Computed values

Mg2PtCd [Fm-3m]
functional: PBEsol
average volume per atom: 17 Å³/atom

Mo$_3$Rh [Pm-3n]
functional: LDA
TDDFT absorption depth at 30.4 nm: 5.1 nm
TDDFT absorption depth at 58.4 nm: 5.0 nm
30.4 nm reflectivity calculated with time-dependent DFT: 5.45 %
58.4 nm reflectivity calculated with time-dependent DFT: 33.0 %